{"formula": "Ba8InSn2", "sg": "C2/m", "case": "119Sn Mössbauer spectrum", "xc": "r2SCAN", "isomer shift against CaSnO3 or SnO2 (Sn) [mm/s]": 1.94, "quadrupole splitting (Sn) [mm/s]": 0.35, "field gradient Vzz (Sn) [×10²¹ V/m²]": -3.96, "field gradient's asymmetry (Sn)": 0.60}